Calculated properties

When TiHf₂C₃ (Immm, #71) is calculated with GGA-PBE, the density of states within about 0.2 eV of the Fermi energy is 0.141 states/eV per atom.
When a neutral Ga vacancy defect in ordered CuIn₀.₅Ga₀.₅O₂ (P3̄m1, #164) (32-atom cell) is calculated with GGA-PBEsol, the net spin magnetisation per cell is 3 Bohr magnetons and the max. atomic spin moment m_s is 0.218 Bohr magnetons.